DFT results

compound, system, method, remark, "area-normalized excess energy ΔE/2A (average of both faces, relative to the crystal and free HF and H2O at 0 K) [J m⁻²]", "E_rel w.r.t. bulk monoclinic P21/c, HF(g) and H2O(g) at 0 K [meV per cation]"
vacuum-separated Hf0.5Zr0.5O2 (001) slab containing 4 cation planes and constructed from the tetragonal structure (space group P42/nmc), "Miller indices referred to a 3.6 × 3.6 × 5.2 Å cell, alternating Hf and Zr planes, 2 O each replaced by 2 F per surface per 26 Å² cell", HSE06 on r2SCAN+rVV10 geometries, "not checked against measurements; the film left that phase as it relaxed, and what it became depends on the search", -1.383, -428.8